With DFT (r2SCAN), we obtain for CsSi27Sb3 [P-31m, trigonal] a theoretical band gap of 0.0 eV.
With r2SCAN+rVV10, we obtain for MgDyCsSe3 [Cmcm, orthorhombic] a density of 5.00 g/cm³ and an energy above competing phases of 13 meV/atom.
Calculations on GaInCaO4 [Pnma, orthorhombic] with DFT (r2SCAN) yield a shear modulus of 52 GPa and a Young's modulus of 135 GPa.
With DFT (r2SCAN), we obtain for a (100) slab of Al9Co3Y2 [Cmcm, orthorhombic] (NM calculation) a work function of 4.0 eV.
Calculations on the (210) surface of FeIrSi [Pnma] with DFT (r2SCAN) yield a work function of 4.9 eV.
Calculations on Bi2Sr4Te [I-42d, tetragonal] with r2SCANh yield a theoretical least direct gap of 1.85 eV, a theoretical band gap with spin-orbit coupling of 1.37 eV, a density of 5.76 g/cm³ and an energy above competing phases of -16 meV/atom.
Calculations on a (152) slab of Zr3Sc7K3Se15 [Cm, monoclinic] with DFT (PBEsol) yield a surface energy of 0.4 J/m².
With DFT (r2SCAN), we obtain for a (100) slab of AlRb3O3 [P-1, triclinic] an ionization energy of 2.2 eV.
With DFT (r2SCAN), we obtain for V3WRe5Al [I4/mmm] a bulk modulus of 302 GPa.
Calculations on Ga4ZnCuNbTi [P4/mmm, tetragonal] with DFT (r2SCAN) yield a volume of 15 Å³ per atom.
Calculations on LaNb8O14 [Pbam] with DFT (r2SCAN) yield an elongation of the equilibrium shape of 1.01, a flatness of the equilibrium shape of 1.07, a share of the equilibrium shape on its main form of face of 34 %, a mean surface energy of the equilibrium shape of 1.51 J/m², a formation energy of a 5 nm particle of -2.634 eV per atom and a sphericity of the equilibrium shape of 0.94.
With DFT (r2SCAN), we obtain for Hf5Sc18LaN24 [P-3m1, trigonal] a density of 6.45 g/cm³, an energy above competing phases of 40 meV/atom, a cohesive energy of 6.77 eV/atom and a states at Fermi level of 0.13 per eV per atom.
Calculations on La2B8O15 [P2/c, monoclinic] with an estimate of Ce³⁺'s light (r2SCAN+U ΔSCF and a learned potential's force constants, scaled to measurement) yield an estimated energy of Ce³⁺'s 5d-4f emission of 3.59 eV.
With hybrid DFT (HSE06), we obtain for Mg5Cs2B4N8 [C2/c, monoclinic] a theoretical band gap of 3.8 eV.
With DFT (r2SCAN), we obtain for Nb4Hf2Ge3C4 [P-6m2, hexagonal] a shear modulus of 95 GPa and a Young's modulus of 246 GPa.
With DFT (r2SCAN), we obtain for ordered Li2SrGe0.8Si0.2O4 [C2, monoclinic] a bulk modulus of 90 GPa.
With DFT (r2SCAN), we obtain for a (210) slab of Cd4NiTi4 [I4/mmm, tetragonal] a surface energy of 1.3 J/m².
Calculations on Mo2CuRbO8 [P-3, trigonal] with hybrid DFT (HSE06) yield a theoretical band gap of 2.7 eV.
With DFT (r2SCAN), we obtain for the (0001) surface of Ca3Si2Te6 [P-31c] (remark: may be polar) a surface energy of 0.7 J/m².
With r2SCAN+rVV10, we obtain for PdTeSe [P3m1, trigonal] a magnetic moment of 0.0 μB per atom.
With G₀W₀@r2SCAN, we obtain for MoTiZnO6 [Pbcn, orthorhombic] (start: r²SCAN) a least direct gap by G0W0 from r2SCAN of 4.08 eV and an excess of the least direct gap over the band gap by G0W0 from r2SCAN of 0.00 eV.
With DFT (r2SCAN), we obtain for a (001) slab of Ca8As2S5 [Cmc21, orthorhombic] (remark: may be polar) a surface energy of 0.7 J/m².
Calculations on NdLaO3 [R3c, rhombohedral] with DFT (r2SCAN) yield a bulk modulus of 115 GPa.
With hybrid DFT (HSE06), we obtain for BeSiO3 [Cc, monoclinic] a theoretical band gap of 7.5 eV.